First-principles data

Calculations on CdPbSSe (space group #38) with r2SCAN+rVV10 (remark: doubtful: it includes the strain energy of another functional's geometry) yield a formation energy per atom of -0.49 eV per atom.
Calculations on TiSiO4 (space group #65) ((001) plane strained biaxially by +3%) with DFT-LDA yield a longest Si–neighbour distance in the first coordination sphere of 1.861 Å and a (001) out-of-plane strain of -1.528 %.
With DFT-LDA, we obtain for WZrSi2 (space group #47) (remark: doubtful: the k-mesh, or the interpolation on it, may be too coarse) an electronic DOS in a window of about ±0.2 eV centered on the Fermi energy of 0.558 states/eV per atom.
Calculations on GaCuO2 (space group #107) (P = 8 GPa) with PBE+D3(BJ) yield a computed band gap of 0.00 eV. Experiment gives GaCuO2 (delafossite) at ambient pressure an optical gap of 3.6 eV (direct absorption edge).
Calculations on ZnHg2Te3 (space group #5) (+1% [001] uniaxial strain, lateral dimensions fixed) with PBE0@PBE yield a computed min. direct gap of 1.749 eV.
Calculations on Ga4TeSe2S (space group R3m) with PBE+D3(BJ) yield a cell volume per atom of 24.9 Å³ per atom.
Calculations on AgCsO (space group #139) (relaxed from I-4m2) with GGA-PBEsol yield a formation energy per atom of -0.82 eV per atom.
With MACE-MPA-0 (machine-learned potential), we obtain for PtRh5B6 (space group #155) a lowest optical phonon frequency at Γ (imaginary shown as negative) of 88.75 cm^-1.
Calculations on CsLiMn3O6 (space group C2) with GGA-PBEsol yield an average of the 6 shortest interatomic distances from the Cs site of 2.822 Å.
Calculations on Hf2BiKO6 (space group #38) with HSE06@PBE yield a computed min. direct gap of 5.234 eV.
Calculations on SnPbOCl2 (space group #59) with SevenNet-0 (machine-learned potential) yield a formation energy per atom of -1.22 eV per atom.
Calculations on Ga2NP (space group #156) (ε_biax = +3% in the (0001) plane, all other strains zero) with r2SCAN+rVV10 (remark: doubtful: it includes the strain energy of another functional's geometry) yield an E_strained − E_unstrained of 46.09 meV per atom.